formula, system, theory, remark, La-F distance at the transition state (a bond that the reaction forms) [Å], O-H distance at the transition state (a bond that the reaction forms) [Å], scissile F–H bond length in the transition structure [angstrom], O-La distance at the TS (shorter of the two bonds cleaved) [angstrom], "transition-state O-La bond length, longer of the two bonds broken [angstrom]"
"hydroxylated hexagonal La2O3(0001), with 10.0 OH per nm²", "etch step *La + *OH + HF(g) → *La-F + H2O(g) (HF turning OH into H2O), 1.20 nm² cell", r²SCAN+rVV10, "the saddle covers only a later part of the step; the surface has many forms, and lower ones may exist; the surface is metastable, as it has a lower form", 2.94, 0.99, 1.58, 2.66, 3.90